Computed values

(11-20)-oriented Ca2SbCl surface (space group P3m1), film 4.6 angstroms in thickness by PET-MAD-S 1.6 (machine-learned potential) -> surface energy 0.45 J/m²